{"compound": "barium manganese carbonate (BaMn(CO₃)₂)", "space_group": "R3̄", "method": "r2SCAN+U", "VB1–VB2 splitting in the spin channel of the VBM [eV]": 0.18}
{"compound": "Au1 In1 Sn1", "space_group": "F4̄3m", "method": "r²SCAN", "plasma frequency [eV]": 6.75, "Fermi velocity vF (rms) [×10⁵ m/s]": 11.7, "figure of merit ρ0λ [×10⁻¹⁶ Ω m²]": 13.1}
{"compound": "EuRh6Si4", "space_group": "P-6m2", "method": "r²SCAN", "ε′(633 nm)": 4.0, "imaginary part of the dielectric constant at a wavelength of 633 nm": 23}
{"compound": "La2Pd4Zn3In", "space_group": "P-4m2", "method": "r²SCAN", "principal component of the electric field gradient at the lanthanum site [×10²¹ V/m²]": 3.03, "La quadrupolar asymmetry parameter ηQ": 0.50, "modulus of the lanthanum nuclear quadrupole coupling e²Qq/h [MHz]": 15.1, "highest ν_NQR(La) [MHz]": 3.15, "principal component of the electric field gradient at the indium site [×10²¹ V/m²]": -7.37, "In quadrupolar asymmetry parameter ηQ": 0.00}
{"compound": "Co1 F8 Fe2", "space_group": "I4̄2m", "method": "HSE", "theoretical band gap [eV]": 3.4}
{"compound": "Hg1 I6 Tl2 U1", "space_group": "P1", "method": "r2SCAN+U shifted to the HSE06 gap", "zero-frequency electronic refractive index": 2.05, "ε_inf": 4.20, "index of refraction at 589 nm": 2.17, "static electronic birefringence": 0.081, "birefringence Δn at 589 nm": 0.109, "photon energy at which the direct absorption coefficient reaches 1 μm⁻¹ [eV]": 2.41}
{"compound": "TaNi2Te2Se", "space_group": "P21/m", "method": "r2SCAN+rVV10", "unscreened free-electron (Drude) plasma energy [eV]": 1.79, "smallest principal Drude plasma energy ħω_p [eV]": 1.08, "lowest bulk plasmon energy [eV]": 18.65, "total solar absorptance of an opaque surface [%]": 60, "visible light transmittance of a 10 nm film [%]": 33, "hyperbolic window width [eV]": 0.00}
{"compound": "Cr1 Rh5 Ti2", "space_group": "Pbam", "method": "r²SCAN", "cell volume per atom [Å^3/atom]": 14}